formula & space group & case & method & remark & result \\
\hline
orthorhombic (Pca2_1) Hf0.5Zr0.5O2(001) ferroelectric capacitor with W(110) electrodes at zero bias & - & 8 cation planes thick, ordered alloy, bcc W strained to fit the film, abrupt single-domain model, polarization counted from cubic fluorite, with W in place of all the outermost cations and 1 O added for each outermost cation at its top interface, polarized away from the top interface & RPBE on r²SCAN+rVV10 geometries & not checked against measurements; the film became distorted at an interface & change in electron barrier height at the top interface relative to the stoichiometric interface 0.59 eV \\
WSi2 & I4/mmm & unsupported (110) film with a thickness of 0.45 nm, made, 2 ML thick & DFT (r2SCAN) & - & relaxed interlayer spacing d_1,2 (layers numbered from the top) 2.277 Å \\
amorphous InZnO_x (In/Zn = 1/3) & - & 12 O atoms (those within 4 Å of the defect) at an O vacancy (charge +2; the missing O was bonded to 1 In and 3 Zn; nearest metals Zn at 2.1 Å, In at 2.2 Å, Zn at 2.3 Å, Zn at 2.4 Å and In at 3.4 Å) & DFT (r2SCAN) & not checked against measurements; a learned potential made the glass; includes a lasting rearrangement of the glass; without the cell's charged background, about 0.2 eV higher per unit of positive charge & mean initial-state O 1s core-level shift (CLS) in binding energy vs. the same atoms without the defect 0.15 eV \\
amorphous InGaZnO4 with a low mass density of 5.24 g cm⁻³ & - & O atom (neighbours Zn at 1.89 Å (which has 3 O), In at 2.11 Å (5 O), In at 2.17 Å (5 O); 2.7 Å from the defect) at an O vacancy (charge 0; the missing O was bonded to 2 Ga and 1 Zn; nearest metals Ga at 1.4 Å, Ga at 1.6 Å, Zn at 2.2 Å, Ga at 3.3 Å and In at 3.3 Å) & HSE06 on r²SCAN geometries & such values missed their lab check; a learned potential made the glass & C_Q(¹⁷O) 5.49 MHz; asymmetry parameter of the nuclear quadrupole interaction 0.25 \\
polar Pca2₁ phase of ZrO2 with 12.5 cat.% Lu and 12.5 cat.% Nb & - & no applied stress, random alloy modelled by one Zr24Lu4Nb4O64 SQS, single-domain, axis convention: 1 the longest axis, 3 parallel to P on the fluorite-referenced branch & DFT-PBEsol & not checked against measurements & piezoelectric modulus e33 -1.62 C m⁻²; piezoelectric modulus e31 -1.99 C m⁻²; piezoelectric modulus e32 -1.87 C m⁻²; piezoelectric modulus e15 -0.33 C m⁻²; piezoelectric modulus e24 0.85 C m⁻² \\
AlHf & Cmcm & native Al interstitial (Al_i), in an interstitial hole (non-split), lowest formation energy among the sites found & RPBE + dilute-defect thermodynamics with r²SCAN vibrations & not checked against measurements & base-10 logarithm of the equilibrium number of defects per lattice site at 400 °C in the stoichiometric compound -21.6; log10 of the equilibrium defect concentration per lattice site at 400 °C with 0.2 at.% excess Al -18.8; log10 of the equilibrium defect concentration per lattice site at 400 °C with 0.2 at.% excess Hf -24.5 \\
TiCl2(NCO)⁻ + Cl dissociation channel of electron attachment to an isolated TiCl3(NCO) molecule & - & - & B2GP-PLYP-D3(BJ)//ωB97X-D3(BJ) & not checked against measurements & thermochemical threshold at 0 K 2.01 eV \\
B-Ta2O5 & C2/c & Zr substitutional on Ta (ZrTa), atoms exchanged with reservoirs of the pure elements & r²SCAN with HSE06 band edges & not checked against measurements & formation energy (E_F = E_g/2) -0.28 eV; stable charge state q at midgap E_F -1 e \\
gas-phase dissociative ionization e⁻ + ZnPh2 → ZnPh + Ph⁺ + 2 e⁻ & - & - & B2GP-PLYP-D3(BJ)//ωB97X-D3(BJ) & not checked against measurements & thermochemical threshold at 0 K 11.77 eV \\
thermal ALD cycle [RhCl(PF3)2]2/purge/CH3OH/purge for Rh growth on Rh(211) & - & doses: 10 Pa for 2 s then 100 Pa for 10 s, with 5 s purges & a mean-field microkinetic model on rev-vdW-DF2 (worse than guessing on published processes) & this model missed its lab check; every site acts as a step edge in the model; rests on which adsorbates are assumed to crowd each other; the film may be impure; near this end, growth that counts as self-limited may still rise with the dose & upper temperature limit of the ALD window (scanned from 50 to 400 °C) 325 °C \\
RuCl(CO)3/Ru(0001) & - & - & r²SCAN+rVV10//rev-vdW-DF2 & the same calculation in rev-vdW-DF2 missed its lab check & formation energy (reference states: Ru(s), CH4(g), H2O(g), HCl(g), H2(g)) 2.30 eV \\
additional H atom in a-W2N & - & single cell, highest saddle point on the lowest-barrier percolation path, W neighbors at 1.77, 1.83 and 1.86 Å, no ZPE correction & RPBE on rescaled r²SCAN geometries & not checked against measurements; the glass itself settled at a site, which makes this unsure; for H in metallic glasses such barriers are mostly above the measured ones; a learned potential made the glass & diffusivity activation energy (E_a) 1.46 eV \\
gaseous GaBr2I & - & name: dibromoiodogallium & ωB97M-V//ωB97X-D3(BJ) & not checked against measurements & ionization energy (adiabatic) 9.80 eV; adiabatic electron affinity 2.09 eV \\
reaction IrO(Cp)* → Ir(Cp)* + O* on Ir(211) & - & - & optB88-vdW//rev-vdW-DF2 & the same calculation in rev-vdW-DF2 missed its lab check & activation energy from the adsorbed reactant 0.33 eV \\
α-Al2O3 & - & In substitutional on Al (InAl), charge -1, spin 1/2, about C3 symmetry, nucleus: Al with 6 O at 1.82 to 1.99 Å, 3.74 Å from the atom with the most spin, mean of 3 alike & PBEsol on HSE06 geometries & this charge is never the stable one; the isotropic part lacks core polarization & ²⁷Al isotropic hyperfine coupling constant 10.7 MHz; ²⁷Al anisotropic hyperfine constant b (A∥ = a + 2b) 0.21 MHz \\
Ta2N & P-31m & Ag migration by the vacancy mechanism, on Ta's site, paired with a vacancy of Ta & RPBE on r²SCAN geometries & not checked against measurements; activation energies built on it missed their lab check & in-plane migration barrier, (001) plane 3.86 eV; E_m (3D), upper bound 3.99 eV; E_saddle,max (solute hops) − E_min (solute–vacancy pair) 0.80 eV \\
α-cristobalite SiO2(101) with 4.9 single silanols per nm² & - & band of the antisymmetric deformation of CH3 bonded to Si (4 modes per cell) at the reacting site after the step O-H* + SiMe2(NMe2)2 → O-SiMe2(NMe2)* + HNMe2, 1.6 nm² cell & r²SCAN+rVV10 & such values missed their lab check in r2SCAN+rVV10; the product may have lower forms & harmonic band position averaged over modes with intensities as weights 1445 cm⁻¹; harmonic band position after H → D exchange 1042 cm⁻¹ \\
CH3CHNHCH3 on Ni/Si-terminated NiSi(111) & - & - & r²SCAN+rVV10//rev-vdW-DF2 & the same calculation in rev-vdW-DF2 missed its lab check & E_form (ref. CH4(g), NH3(g), H2(g)) 1.26 eV \\
GeSi3 & P-4m2 & Co substitutional on Si (CoSi), ordered alloy, Wyckoff position 1c coordinated by 4 Si atoms at 2.36 Å on average & hybrid DFT (HSE06) & less sure for a partly filled d or f shell; a charge may not be stable; this method missed its lab check & (1+/0) charge transition level above the VBM 0.06 eV; (1+/0) charge transition level below the CBM 0.87 eV; (1−/2−) charge transition level above the VBM 0.72 eV; (1−/2−) charge transition level below the CBM 0.21 eV \\
amorphous In-Ga-Zn-O (In:Ga:Zn = 4:1:1) & - & O atom (bonded to 4 In; 3.17 Å from the defect) at interstitial H (charge -1; as a hydroxyl; nearest metals In at 2.3 Å, Zn at 2.4 Å, In at 2.6 Å, In at 2.7 Å and In at 3.4 Å) & DFT (r2SCAN) & such values missed their lab check; a learned potential made the glass; it may ionize in a larger cell; metals trap two of the electrons, and in HSE06 such forms are almost never as stable as charge +1; includes a lasting rearrangement of the glass & C_Q(¹⁷O) 2.07 MHz; asymmetry parameter of the nuclear quadrupole interaction 0.42 \\
gas-phase ion-pair formation e⁻ + Htfac → CH3C(O)CHC(CF2)OH⁺ + F⁻ + e⁻ & - & parent molecule: trifluoroacetylacetone (enol) & PBE0-D3(BJ)//ωB97X-D3(BJ) & not checked against measurements & thermochemical threshold at 0 K 9.54 eV \\
adsorbed cyclo-C(CHCH3)CHCHCHCH on the (110) surface of molybdenum & - & - & detailed balance with unit sticking on rev-vdW-DF2 & this method missed its lab check on binding energies & base-10 logarithm of the desorption rate constant in s⁻¹ at 200 °C -21.0; base-10 logarithm of the desorption rate constant in s⁻¹ at 300 °C -14.1; base-10 logarithm of the desorption rate constant in s⁻¹ at 400 °C -9.2 \\
the gas-phase dissociative ionization e⁻ + SnHCl → SnCl⁺ + H + 2 e⁻ & - & - & CCSD(T)//ωB97X-D3(BJ) & not checked against measurements & thermochemical threshold at 0 K 9.68 eV \\
amorphous Si3N4 with 4.3 NH2 and 4.3 NH per nm² & - & surface Si atom (bonded to 3 N, and to O of the adsorbate; 1.4 Å below the adsorbate-free surface's top heavy atom) beside reacted CF3COOH (split into C2F3O2 (on Si) and H (on N)), coverage 0.86 per nm² & r²SCAN ΔSCF on r²SCAN+rVV10 geometries & its lab check passed, but had no case like this; one small patch, and a learned potential made the glass; the surface is metastable, as it has a lower form; other products may be lower & Si 2p3/2 XPS binding energy referred to the vacuum level of the surface before adsorption and calibrated to a single measured peak 106.36 eV; E_B(Si 2p3/2) − E_B(substrate Si 2p3/2) 1.13 eV; Si 2p3/2 initial-state shift vs. the substrate line 0.71 eV; Si 2p3/2 XPS shift due to final-state effects, measured from the substrate's own peak 0.42 eV \\
hydroxylated m-ZrO2(-111) with 4.5 bridging OH/nm² & - & reaction O-H* + Ru(EtCp)2 → O-Ru(EtCp)* + EtCpH (Ru(EtCp)2 = bis(ethylcyclopentadienyl)ruthenium), 1.33 nm² supercell & HSE06-D3(BJ)//r²SCAN+rVV10 & r2SCAN+rVV10 missed its lab check on barriers & surface reaction barrier starting from the adsorbed state 2.10 eV; transition-state level, with the zero of energy at the separated reactants 0.78 eV \\
aqueous cleavage of the Si-O bond of SiF3-OSO2OH (a cluster model of SiO2 in sulfuric acid) by F⁻ & - & plus 3 explicit H2O, etchant conc. 1 M, proceeding associatively & ωB97M-V/SMD//B3LYP-D4 & this method missed its lab check & Gibbs free energy of the reactant complex relative to the separated reactants at 25 °C -77.0 kJ/mol; free energy of TS1 (Si–F formation with H transfer) relative to the isolated reactants at 25 °C -70.9 kJ/mol; ΔG of the first intermediate (adduct) vs. separated reactants at 25 °C -120.1 kJ/mol; Gibbs free energy of TS2 (Si–O bond formation with H transfer) relative to the separated reactants at 25 °C -103.0 kJ/mol; Gibbs free energy of the second intermediate (adduct) relative to the separated reactants at 25 °C -129.7 kJ/mol; Gibbs energy ΔG at 25 °C of the third intermediate (an adduct) referenced to infinitely separated reactants -109.6 kJ/mol \\
CsCl-type MgRh & Pm-3m & (001) top surface, current in that plane and perpendicular to [100], single crystal with fully diffuse surfaces & r²SCAN + a Boltzmann size-effect model & not checked against measurements; its bulk resistivity comes from a calculation that missed its lab check & ρ(295 K) of a square wire, w = h = 5 nm 16.8 uOhm cm; ρ(295 K) of a square wire, w = h = 10 nm 10.6 uOhm cm; ρ(295 K) of a square wire, w = h = 20 nm 7.38 uOhm cm \\
HF2⁻ attack in water that cleaves the Si–O bond of SiF3-OGe(OH)3 (a molecular model of SiGe oxide) & - & 3 added explicit waters, c(etchant) = 1 mol/L, associative path instead of the lowest path located & PBE0-D3(BJ)/SMD//B3LYP-D4 & this method missed its lab check; rough, as a constrained structure stands in for a saddle & activation free energy at 25 °C (largest rise from the reactants or any earlier minimum) 32.6 kJ/mol \\
monoclinic HfO2 & P21/c & migration of the Cr interstitial, path: the lowest for long-range travel along one line, charge +3 & DFT (r2SCAN) & not checked against measurements & migration energy 2.59 eV \\
gas-phase reaction SiCl3(NEtMe) → SiCl2(NEtMe) + Cl & - & - & r²SCAN-D4//PBE0-D3(BJ) & - & bond dissociation enthalpy at 298 K 446.1 kJ/mol \\
the product complex of the gas-phase ligand exchange Al(CH3)2Cl + Si2H6 → AlH(CH3)Cl + CH3SiH2SiH3 & - & singlet & ωB97X-D3(BJ) & - & Al-C internuclear distance for the bond broken in going from reactants to products 3.96 Å; Mayer bond order for the aluminum–carbon bond that undergoes cleavage in the reaction 0.00; Si-H internuclear distance for the bond broken in going from reactants to products 3.72 Å; Mayer bond order for the silicon–hydrogen bond that undergoes cleavage in the reaction 0.00; Al–H distance (bond formed in the reaction) 1.58 Å; Mayer bond order of the Al–H bond formed in the reaction 0.96 \\
the gas-phase dissociative electron attachment e⁻ + InH2(SMe) → InH2 + SMe⁻ & - & - & CCSD(T)//ωB97X-D3(BJ) & not checked against measurements & thermochemical threshold at 0 K 1.33 eV \\